r2SCAN+rVV10 run on arsenic tritelluride (As2Te3) (Pnma) finished: shear modulus = 13 GPa, Young's modulus = 34 GPa
DFT-r2SCAN run on Mg3ZnN (Pm-3m) finished: volume = 15.3 Å³/atom
DFT-PBEsol run on Tl2Cu5Te5 (Cmcm) finished: formation energy = -0.10 eV/atom
r2SCAN+rVV10 run on MgTa6S3 (I4/mmm) finished: density = 11.34 g/cm³, energy above competing phases = 117 meV/atom, cohesive energy = 6.78 eV/atom, states at Fermi level = 0.58 per eV per atom
r2SCAN+rVV10 run on BaAgTeF (R-3m) finished: volume = 26.6 Å³/atom
DFT-r2SCAN run on Hg4BeSe5 (I-4), (110) surface finished: surface energy = 0.30 J/m2
DD-r2SCANH with spin-orbit coupling run on MgGa2Te4 (I-4) finished: calculated band gap = 2.12 eV
derived from HSE06, and from the study of self-trapping (r2SCAN+rVV10, with the carrier's self-interaction removed) run on K2TcO3F3 (P3m1) finished: calculated band gap less the depth of the self-trapped hole's level = 1.69 eV
r2SCAN+rVV10 run on AuScSe2 (R-3m) finished: magnetic moment = 0.00 μB/atom
DFT-r2SCAN run on Ba4Ti6O13N (I4/mmm) finished: magnetic moment = 0.00 μB/atom
DFT-r2SCAN run on TiFeCo2 (P4/mmm) finished: formation energy = -0.30 eV/atom
DFT-r2SCAN run on zirconium diphosphide (ZrP2) (Pnma), (001) surface plane finished: surface energy = 1.36 J/m2